At the r²SCAN+rVV10 level, F2 on the wurtzite ZnO (10-10) surface, bare (coverage 0.75 per nm², reacted: split into 2 × F (on Zn), 1 F-F bond opened) (remark: the gap nearly closes, so it's sensitive to the cell and method) shows a q_Bader(adsorbate), summed over its original atoms of -1.50 e and a change in vacuum level on adsorption of 0.82 eV.
At the r²SCAN+rVV10 level, HBr on the clean rutile GeO2(110) surface (coverage 0.93 per nm², reacted: split into Br (on Ge) and H (on O), 1 Br-H bond opened) shows a q_Bader(adsorbate), summed over its original atoms of 0.14 e and a change in vacuum level on adsorption of -0.15 eV.